| compound | symmetry | functional | result |
|---|---|---|---|
| SrCa3Ge2 | Pmc21 | optPBE-vdW | calculated band-gap energy 0.48 eV |
| CoRhTaZn | F-43m | BLYP | net magnetic moment μ 0.17 μ_B/atom |